Calculated properties

Task: estimate the DFT-HSE06 result for the zinc–chlorine complex (ZnGa–ClO) in beta-Ga2O3 (space group C2/m, no. 12) (charge +1, spin 1/2, on the Ga site with 4 O at a mean 1.84 Å and the O site with 3 Ga at a mean 1.91 Å, about C1 symmetry, nucleus: Ga with 4 O at 1.81 to 1.89 Å, 3.26 Å from the atom with the most spin) (remark: the isotropic part lacks core polarization).
Answer: principal ⁶⁹Ga hyperfine value (smallest in size) -34.0 MHz, principal ⁶⁹Ga hyperfine value (middle in size) -34.8 MHz and principal ⁶⁹Ga hyperfine value (largest in size) -36.1 MHz

Q: What does DFT-HSE06 give for the germanium–iron complex (GeGa–FeGa) in wurtzite GaN (charge 0, spin 2, about C1 symmetry, nucleus: Ga with 4 N at 1.91 to 1.96 Å, 3.19 Å from the atom with the most spin) (remark: the isotropic part lacks core polarization)?
A: The principal ⁶⁹Ga hyperfine value (smallest in size) is 6.92 MHz, the principal ⁶⁹Ga hyperfine value (middle in size) is 7.92 MHz and the principal ⁶⁹Ga hyperfine value (largest in size) is 9.61 MHz.

Q: What does DFT-HSE06 give for interstitial W in zinc-blende GaAs (space group F-43m) (charge +3, spin 3/2, about Td symmetry, nucleus: Ga with 4 As at 2.44 to 2.47 Å, 6.23 Å from the atom with the most spin, mean of 12 alike) (remark: the isotropic part lacks core polarization)?
A: The principal ⁶⁹Ga hyperfine value (smallest in size) is 1.30 MHz, the principal ⁶⁹Ga hyperfine value (middle in size) is 1.35 MHz and the principal ⁶⁹Ga hyperfine value (largest in size) is 1.74 MHz.

Q: What does DFT-HSE06 give for the nitrogen–gallium complex (N(i)–Ga(Al)) in wurtzite AlN (charge +1, spin 1, about Cs symmetry, nucleus: Ga with 4 N at 1.89 to 1.96 Å, part of the defect, 1.96 Å from the atom with the most spin) (remark: the isotropic part lacks core polarization)?
A: The principal ⁶⁹Ga hyperfine value (smallest in size) is 32.5 MHz, the principal ⁶⁹Ga hyperfine value (middle in size) is 33.0 MHz and the principal ⁶⁹Ga hyperfine value (largest in size) is 65.8 MHz.

Q: What does DFT-HSE06 give for tin incorporated on the phosphorus sublattice (SnP) in zinc-blende GaP (charge 0, spin 1/2, about C1 symmetry, nucleus: Ga with 3 P at 2.35 to 2.36 Å and 1 Sn at 2.52 Å, 2.52 Å from the atom with the most spin) (remark: the isotropic part lacks core polarization)?
A: The principal ⁶⁹Ga hyperfine value (smallest in size) is -44.3 MHz, the principal ⁶⁹Ga hyperfine value (middle in size) is -44.5 MHz and the principal ⁶⁹Ga hyperfine value (largest in size) is -45.9 MHz.

Task: estimate the DFT-HSE06 result for the germanium–gallium complex (GeSi–GaSi) in low quartz (SiO2) (charge 0, spin 1/2, about C1 symmetry, nucleus: Ga with 4 O at 1.75 to 2.01 Å, part of the defect, 2.01 Å from the atom with the most spin) (remark: HSE06, which gave the structure, may spread the hole too far; the isotropic part lacks core polarization).
Answer: principal ⁶⁹Ga hyperfine value (smallest in size) -39.2 MHz, principal ⁶⁹Ga hyperfine value (middle in size) -40.7 MHz and principal ⁶⁹Ga hyperfine value (largest in size) -43.8 MHz

Task: estimate the DFT-HSE06 result for Al on Zr's site next to Ga on Zr's site in monoclinic ZrO2 (space group P21/c) (charge -1, spin 1/2, about C1 symmetry, nucleus: Ga with 4 O at 1.91 to 1.93 Å, part of the defect, 2.69 Å from the atom with the most spin) (remark: this charge is never the stable one; the isotropic part lacks core polarization).
Answer: principal ⁶⁹Ga hyperfine value (smallest in size) -32.1 MHz, principal ⁶⁹Ga hyperfine value (middle in size) -32.5 MHz and principal ⁶⁹Ga hyperfine value (largest in size) -33.9 MHz